## LiCaUF8 (I-4), Ti substituting for U, 1 in 4
DFT (PBEsol) results
remark: doubtful
substitution energy: 2.42 eV